Q: What does PBE give for monoclinic Pb₅SnSe₆ [P2/m] ((010) biaxial strain, ε = +1.6%)?
A: The energy difference ΔE with respect to the unstrained lattice is 4.174 meV/atom and the average in-plane stress (tensile positive) is 1.367 GPa.

Task: estimate the PBE+D3(BJ) result for tetragonal KLiHI [P4mm] ((100) biaxial strain, ε = +3%).
Answer: energy difference ΔE with respect to the unstrained lattice 6.904 meV/atom and average in-plane stress (tensile positive) 1.312 GPa

Q: What does SevenNet-0 (machine-learned potential) give for orthorhombic disilicon dinitride oxide [Cmc2₁] (+3% strain along the [010] axis, no transverse cell relaxation)?
A: The energy difference ΔE with respect to the unstrained lattice is 8.737 meV/atom and the axial stress under uniaxial loading (tensile positive) is 7.682 GPa.

Q: What does PBEsol give for rhombohedral Pb₅S₃Se₂ [R3̄m] ((0001) biaxial strain, ε = +1.5%)?
A: The energy difference ΔE with respect to the unstrained lattice is 2.864 meV/atom and the average in-plane stress (tensile positive) is 1.151 GPa.

Q: What does SevenNet-l3i5 (machine-learned potential) give for magnetite (Fe3O4) [Fd-3m] (-2% uniaxial strain along [001])?
A: The energy difference ΔE with respect to the unstrained lattice is 1.252 meV/atom and the axial stress under uniaxial loading (tensile positive) is -1.761 GPa.

Task: estimate the LDA result for a nanosheet of gallium telluride (biaxial in-plane strain ε = +1.2%).
Answer: energy difference ΔE with respect to the unstrained lattice 2.297 meV/atom and mean in-plane stress (σxx + σyy)/2 (negative in compression) 0.928 N/m

Task: estimate the SevenNet-0 (machine-learned potential) result for monoclinic TiNbGeSi₃ [C2] (+1% strain along the [100] axis, no transverse cell relaxation).
Answer: energy difference ΔE with respect to the unstrained lattice 0.932 meV/atom and axial stress under uniaxial loading (tensile positive) 1.953 GPa

Q: What does rigid-ion Morse (force field) give for SrSnO3 [Imma] (+2.4% uniaxial strain along [100], other dimensions held)?
A: The energy difference ΔE with respect to the unstrained lattice is 6.241 meV/atom and the axial stress under uniaxial loading (tensile positive) is 6.053 GPa.

Q: What does PBEsol+D3(BJ) give for chalcopyrite copper gallium diselenide (+1% strain along the [001] axis, no transverse cell relaxation)?
A: The energy difference ΔE with respect to the unstrained lattice is 0.663 meV/atom and the axial stress under uniaxial loading (tensile positive) is 0.964 GPa.

Q: What does GFN1-xTB (tight binding) give for gallium nitride ((0001) biaxial strain, ε = +2%)?
A: The energy difference ΔE with respect to the unstrained lattice is 6.682 meV/atom and the average in-plane stress (tensile positive) is 3.985 GPa.

Q: What does PBE give for Ta3VO10 [Pm] (+0.8% biaxial strain in the (001) plane)?
A: The energy difference ΔE with respect to the unstrained lattice is 1.113 meV/atom and the average in-plane stress (tensile positive) is 1.828 GPa.

Task: estimate the GFN1-xTB (tight binding) result for WMoSe4 [Pmma] (+2% biaxial strain in the (100) plane).
Answer: energy difference ΔE with respect to the unstrained lattice 8.300 meV/atom and average in-plane stress (tensile positive) 3.315 GPa

Task: estimate the PBE result for cubic potassium hexabromostannate [Fm3̄m] ((110) biaxial strain, ε = -1.5%).
Answer: energy difference ΔE with respect to the unstrained lattice 0.986 meV/atom and average in-plane stress (tensile positive) -0.303 GPa

Task: estimate the PET-OMat-S (machine-learned potential) result for monoclinic ZrTi₂GeO₈ [Cm] (+4.5% [100]/[010] shear strain).
Answer: energy difference ΔE with respect to the unstrained lattice 2.459 meV/atom and σ_shear 1.514 GPa

Q: What does PET-OMat-S (machine-learned potential) give for rhombohedral ScInN₂ [R3̄m] (+3% biaxial (112̄0) strain at constant perpendicular cell length)?
A: The energy difference ΔE with respect to the unstrained lattice is 27.30 meV/atom and the average in-plane stress (tensile positive) is 11.05 GPa.

Task: estimate the PBE+D3(BJ) result for monoclinic BiSbSeTe₂ [Cm] (-2.4% strain along the [100] axis, no transverse cell relaxation).
Answer: energy difference ΔE with respect to the unstrained lattice 2.901 meV/atom and axial stress under uniaxial loading (tensile positive) -1.324 GPa